First-principles data

compound, case, theory, remark, result
gas-phase reaction MoCp2 + B(OH)(OSiH3)2 → MoH(OB(OSiH3)2)Cp2, second reactant: a molecular model of boron's hydroxyl; surface modeled: silica, ωB97M-V//ωB97X-D3(BJ), not checked against measurements, "TS enthalpy relative to isolated reactants (triplet surface, T = 298 K) 95.7 kJ/mol"
reaction of SnCl2 with PH3 to form Sn(PH2)Cl and HCl in the gas phase, -, PBE0-D3(BJ)//ωB97X-D3(BJ), the same calculation in ωB97M-V missed its lab check on activation energies; the saddle lies below the separated products, "ΔH‡ (298 K, singlet path, vs. separated reactants) 59.6 kJ/mol"
vapor-phase ligand metathesis of WH2Cl4 with SiH4 giving WH3Cl3 and SiH3Cl, -, CCSD(T)//ωB97X-D3(BJ), "not checked against measurements; a lower saddle may exist; its basis overbinds saddles with such heavy atoms, so the barrier is probably too low", "ΔH‡ (298 K, singlet path, vs. separated reactants) 28.6 kJ/mol"
vapor-phase ligand metathesis of GeH3CH3 with Al(CH3)3 giving GeH2(CH3)2 and AlH(CH3)2, -, PW6B95-D3(BJ)//ωB97X-D3(BJ), not checked against measurements, "ΔH‡ (298 K, singlet path, vs. separated reactants) 94.3 kJ/mol"